* slab model of the orthorhombic Pca21 ZrO2 (010) surface (free-standing, 6 cation layers), polar axis along c, 1 H2O adsorbed on each surface per 27 Å² cell: one-shot HSE06 on r²SCAN+rVV10 orbitals and geometries (remark: not checked against measurements; sensitive to the arrangement of H; the k-mesh can miss a band edge) average bulk-based EA of the two surfaces 2.05 eV
* isolated TiO2(110) slab of 10 cation layers cleaved from bulk anatase (I41/amd), nothing adsorbed on either face: one-shot HSE06 on r²SCAN+rVV10 orbitals and geometries (remark: not checked against measurements; one-shot gaps come out too wide in this compound; the k-mesh can miss a band edge) average bulk-based EA of the two surfaces 3.91 eV
* free-standing (111) slab of cubic (Fm-3m) HfO2 with 5 cation layers, at +3% biaxial strain, bare, held to its symmetry: one-shot HSE06 on r²SCAN+rVV10 orbitals and geometries (remark: not checked against measurements; keeps its phase only while its symmetry is held; the k-mesh can miss a band edge) average bulk-based EA of the two surfaces 2.23 eV
* substrate-free Hf0.5Zr0.5O2 film 6 cation layers thick, cut parallel to the (100) plane of the monoclinic P21/c crystal, 27 Å² in-plane cell with alternate Hf and Zr layers, 2 O removed and 2 NH substituted at each of the two surfaces: HSE06 on r²SCAN+rVV10 geometries (remark: not checked against measurements; sensitive to the arrangement of H; the k-mesh can miss a band edge) average bulk-based EA of the two surfaces 1.46 eV
* a free-standing (0001) film of 3 cation layers cut from wurtzite (P63mc) ZnO, 2×2 cell, with 2 × (OH⁻ added on the positive face and H⁺ added on the negative face) per 36 Å² cell: one-shot HSE06 on r²SCAN+rVV10 orbitals and geometries (remark: not checked against measurements; sensitive to the arrangement of H; the k-mesh can miss a band edge) E_vac − E_CBM(bulk) at the positive polar face 2.63 eV, electron affinity E_vac − E_C (bulk E_C, surface with negative bound polarization charge) 3.47 eV
* a free-standing (0001) film of 8 cation layers cut from α (corundum, R-3c) Al2O3, indexed on a 4.8 × 4.8 × 13.0 Å cell, with 2 H2O taken up on each face per 20 Å² cell: r²SCAN+rVV10 (remark: not checked against measurements; some molecules are loosely bound and turn easily; sensitive to the arrangement of H; the k-mesh can miss a band edge) average bulk-based EA of the two surfaces 0.18 eV
* isolated slab of 10 cation layers cleaved from bulk rutile SnO2 (P42/mnm) along the (001) plane, nothing adsorbed on either face: one-shot HSE06 on r²SCAN+rVV10 orbitals and geometries (remark: not checked against measurements; a one-shot gap may be too wide; the k-mesh can miss a band edge) mean of the top- and bottom-surface EAs 5.23 eV, computed E_gap (counting any surface states) 2.32 eV
* isolated slab of 6 cation layers cleaved from bulk rutile GeO2 (P42/mnm) along the (100) plane, nothing adsorbed on either face: r²SCAN+rVV10 (remark: not checked against measurements; the k-mesh can miss a band edge) average bulk-based EA of the two surfaces 6.18 eV